Task: estimate the hybrid DFT (HSE06) result for Sn2ZrTiO6 (space group P4mm) (at 2 GPa) (remark: doubtful: the step to a band edge, which was taken from another method's bands, may not hold here).
Answer: calculated smallest valence-to-conduction band gap at the same k-point 3.579 eV